the elementary step CH3CCHC* → CH2CCHC* + H* at the Al/Ir-terminated (110) surface of IrAl was studied in harmonic transition-state theory on rev-vdW-DF2 (remark: this method missed its lab check on barriers), where its base-10 logarithm of the forward reaction rate constant in s⁻¹ at 200 °C equals 5.9, its base-10 logarithm of the forward reaction rate constant in s⁻¹ at 300 °C equals 6.9, its base-10 logarithm of the forward reaction rate constant in s⁻¹ at 400 °C equals 7.6 and its lg(k_rev/s⁻¹) at 300 °C, site-normalised, unit coverages equals 5.4.

the reaction Hf(CH3NCH2)(N(CH3)2)3* → Hf(N(CH3)2)3* + CH3NCH2* on Hf/N-terminated HfN(100) was studied in harmonic transition-state theory on r2SCAN+rVV10//rev-vdW-DF2 (remark: the same calculation in rev-vdW-DF2 missed its lab check on barriers; the program warned about an electronic state; no saddle, as the path falls straight to the products), where its base-10 logarithm of the forward reaction rate constant in s⁻¹ at 200 °C equals -0.6, its base-10 logarithm of the forward reaction rate constant in s⁻¹ at 300 °C equals 1.7, its base-10 logarithm of the forward reaction rate constant in s⁻¹ at 400 °C equals 3.4 and its lg(k_rev/s⁻¹) at 300 °C, site-normalised, unit coverages equals 4.8.

Within harmonic transition-state theory on RPBE//rev-vdW-DF2, *SiCl4 → *SiCl3 + *Cl over Co(0001) (remark: DFT didn't follow the whole path; the reactant is unbound in this method, so this means little) is found to have a base-10 logarithm of the forward reaction rate constant in s⁻¹ at 200 °C of 1.5, a base-10 logarithm of the forward reaction rate constant in s⁻¹ at 300 °C of 3.4 and a base-10 logarithm of the forward reaction rate constant in s⁻¹ at 400 °C of 4.8.

the reaction MoHCp(CO)2* → MoHCp(CO)* + CO* on Mo(110) was studied in harmonic transition-state theory on r2SCAN+rVV10//rev-vdW-DF2 (remark: the same calculation in rev-vdW-DF2 missed its lab check on barriers), where its base-10 logarithm of the forward reaction rate constant in s⁻¹ at 200 °C equals 8.3, its base-10 logarithm of the forward reaction rate constant in s⁻¹ at 300 °C equals 9.2, its base-10 logarithm of the forward reaction rate constant in s⁻¹ at 400 °C equals 9.8 and its lg(k_rev/s⁻¹) at 300 °C, site-normalised, unit coverages equals 10.1.

the reaction Ta((CH3)3CN)* → TaN* + CH3C(CH3)CH3* on N-terminated ε-TaN(10-11) was studied in harmonic transition-state theory on r2SCAN+rVV10//rev-vdW-DF2 (remark: the same calculation in rev-vdW-DF2 missed its lab check on barriers; a lower path, on which other bonds change too, may exist; the barrier may be too low, as DFT didn't follow the whole path), where its base-10 logarithm of the forward reaction rate constant in s⁻¹ at 200 °C equals -0.6, its base-10 logarithm of the forward reaction rate constant in s⁻¹ at 300 °C equals 1.9, its base-10 logarithm of the forward reaction rate constant in s⁻¹ at 400 °C equals 3.6 and its lg(k_rev/s⁻¹) at 300 °C, site-normalised, unit coverages equals -5.6.

the reaction Al(N(CH3)2)I2* → Al(N(CH3)2)I* + I* on Al/Sc-terminated Al3Sc(111) was studied in harmonic transition-state theory on optB88-vdW//rev-vdW-DF2 (remark: the same calculation in rev-vdW-DF2 missed its lab check on barriers), where its base-10 logarithm of the forward reaction rate constant in s⁻¹ at 200 °C equals 11.2, its base-10 logarithm of the forward reaction rate constant in s⁻¹ at 300 °C equals 11.4, its base-10 logarithm of the forward reaction rate constant in s⁻¹ at 400 °C equals 11.6, its lg(k_rev/s⁻¹) at 300 °C, site-normalised, unit coverages equals 10.7 and its common logarithm of the reaction probability per molecule striking the surface from the gas at 300 °C equals 0.0.

Al(CH3)Cl* → Al(CH3)* + Cl* on the Al-terminated RuAl(100) surface was studied in harmonic transition-state theory on RPBE//rev-vdW-DF2, where its base-10 logarithm of the forward reaction rate constant in s⁻¹ at 200 °C equals 7.7, its base-10 logarithm of the forward reaction rate constant in s⁻¹ at 300 °C equals 8.7, its base-10 logarithm of the forward reaction rate constant in s⁻¹ at 400 °C equals 9.3 and its lg(k_rev/s⁻¹) at 300 °C, site-normalised, unit coverages equals 11.9.

the NH3 + O → NH2 + OH reaction with all species adsorbed on Ni/Si-terminated NiSi(111) was studied in harmonic transition-state theory on r2SCAN+rVV10//rev-vdW-DF2 (remark: the same calculation in rev-vdW-DF2 missed its lab check on barriers), where its log10 of the forward reaction rate per site in s⁻¹ at unit coverages and 200 °C equals 6.3, its log10 of the forward reaction rate per site in s⁻¹ at unit coverages and 300 °C equals 7.3, its log10 of the forward reaction rate per site in s⁻¹ at unit coverages and 400 °C equals 8.0 and its lg(k_rev/s⁻¹) at 300 °C, site-normalised, unit coverages equals 5.7.

Within harmonic transition-state theory on rev-vdW-DF2, the surface step CH2CHCH* + O* → CHCHCH* + OH* on the (111) face of nickel (remark: this method missed its lab check on barriers) is found to have a log10 of the forward reaction rate per site in s⁻¹ at unit coverages and 200 °C of 1.6, a log10 of the forward reaction rate per site in s⁻¹ at unit coverages and 300 °C of 3.6, a log10 of the forward reaction rate per site in s⁻¹ at unit coverages and 400 °C of 5.1 and a lg(k_rev/s⁻¹) at 300 °C, site-normalised, unit coverages of 4.1.

Within harmonic transition-state theory on r2SCAN+rVV10//rev-vdW-DF2, the reaction SiF3N(CH3)2* → SiF2N(CH3)2* + F* on Si-terminated tetragonal WSi2(112) (remark: the same calculation in rev-vdW-DF2 missed its lab check on barriers; the saddle has no imaginary mode on a rigid slab) is found to have a base-10 logarithm of the forward reaction rate constant in s⁻¹ at 200 °C of 6.0, a base-10 logarithm of the forward reaction rate constant in s⁻¹ at 300 °C of 7.0, a base-10 logarithm of the forward reaction rate constant in s⁻¹ at 400 °C of 7.7, a lg(k_rev/s⁻¹) at 300 °C, site-normalised, unit coverages of -3.7 and a common logarithm of the reaction probability per molecule striking the surface from the gas at 300 °C of -2.8.

the dissociation of TiBr4* into TiBr3* and Br* on the Si-terminated C54 TiSi2(111) surface precovered with 17.6 Ti atoms/nm² (periodic surface cell of 1.36 square nanometres) was studied in harmonic transition-state theory on RPBE//rev-vdW-DF2 (remark: the program warned about an electronic state; it may split as it lands; may be too fast, as any rise to the separated fragments isn't counted), where its base-10 logarithm of the forward reaction rate constant in s⁻¹ at 200 °C equals 12.6, its base-10 logarithm of the forward reaction rate constant in s⁻¹ at 300 °C equals 12.6 and its base-10 logarithm of the forward reaction rate constant in s⁻¹ at 400 °C equals 12.6.

Within harmonic transition-state theory on optB88-vdW//rev-vdW-DF2, the reaction BH* → B* + H* on W(110) (remark: the same calculation in rev-vdW-DF2 missed its lab check on barriers) is found to have a base-10 logarithm of the forward reaction rate constant in s⁻¹ at 200 °C of 6.7, a base-10 logarithm of the forward reaction rate constant in s⁻¹ at 300 °C of 7.7, a base-10 logarithm of the forward reaction rate constant in s⁻¹ at 400 °C of 8.4 and a lg(k_rev/s⁻¹) at 300 °C, site-normalised, unit coverages of 8.5.